Computed values

Calculations on PtNi3Si4 (space group Pm) (on the lattice of PtNi3Ge4) with DFT-PBE yield a mean nearest-neighbour distance of 2.384 Å.

With DFT-PBE, we obtain for HfMoN2 (space group P-6m2) (-4.5% biaxial strain in the (0001) plane, other dimensions held) a mean nearest-neighbour distance of 2.006 Å, a minimum first-shell distance around N of 2.006 Å and a d_max from N to its first coordination shell of 2.223 Å.

Calculations on TiW (space group Cmmm) (-3% biaxial strain in the (001) plane, other dimensions held) with DFT-PBEsol yield a mean nearest-neighbour distance of 2.664 Å, a minimum first-shell distance around W of 2.664 Å and a d_max from W to its first coordination shell of 2.685 Å.

With DFT-PBE, we obtain for Ru7Co (space group Pmmm) (+2.4% biaxial strain in the (001) plane, other dimensions held) a mean nearest-neighbour distance of 2.626 Å, a minimum first-shell distance around Co of 2.602 Å and a d_max from Co to its first coordination shell of 2.747 Å.